harmonic transition-state theory on rev-vdW-DF2 run on reaction of Al(CH3CH(CH2)CH3)2* with RuCl4* to form Al(CH3CH(CH2)CH3)2Cl* and RuCl3* on Al-terminated RuAl(100) (remark: this method missed its lab check on barriers; the barrier may be too low, as DFT didn't follow the whole path) finished: log10 of the forward rate constant in s⁻¹ at 200 °C, per site at unit coverages = 10.3, log10 of the forward rate constant in s⁻¹ at 300 °C, per site at unit coverages = 10.6, log10 of the forward rate constant in s⁻¹ at 400 °C, per site at unit coverages = 10.9